First-principles data

Within r2SCAN meta-GGA, Ba2ZnN2 (I4/mmm) is found to have an electronic permittivity by r2SCAN of 6.36.
Within the Hubbard-I limit (on PBEsol, with multiplets scaled as the lanthanides' are), PuSBr (Pmmn) is found to have a f ion's valence in the Hubbard-I limit of 3 and an energy to bring an electron from the filled bands into the f shell, in the Hubbard-I limit of 3.6 eV.